DFT results

DFT-PBEsol gives C15 Laves phase CeIr₂ a shear modulus of 80 GPa and a Young's modulus of 214 GPa. DFT (LDA) predicts that Pt13B2 (P-1) has a shear modulus of 59 GPa and a Young's modulus of 163 GPa. DFT-r2SCAN gives Mg2MnPd6 (P42/mnm) a shear modulus of 47 GPa and a Young's modulus of 126 GPa. DFT-r2SCAN gives Mg8Hg3RhS12 (P1) a shear modulus of 19 GPa and a Young's modulus of 52 GPa. DFT-r2SCAN predicts that CNGS (Ca₃Ga₃NbO₁₄Si₂) has a shear modulus of 40 GPa and a Young's modulus of 106 GPa. r2SCAN+rVV10 predicts that Bi₂Ca₂Zn (Cmc2₁) has a shear modulus of 22 GPa and a Young's modulus of 55 GPa. DFT-r2SCAN predicts that Bi₆O₁₂Sb (R3̄) has a shear modulus of 27 GPa and a Young's modulus of 74 GPa. r2SCAN+rVV10 gives ClGaSe (Pnnm) a shear modulus of 13 GPa and a Young's modulus of 34 GPa. DFT-r2SCAN predicts that Ga₄LaMg (P6/mmm) has a shear modulus of 34 GPa and a Young's modulus of 88 GPa. DFT-r2SCAN gives Au₅V (Cmmm) a shear modulus of 33 GPa and a Young's modulus of 92 GPa. DFT-PBEsol gives AlC₂Hf₄ (Cmcm) a shear modulus of 110 GPa and a Young's modulus of 270 GPa. r2SCAN+rVV10 predicts that Mg(ClO3)2·2H2O (P21/c) has a shear modulus of 15 GPa and a Young's modulus of 38 GPa.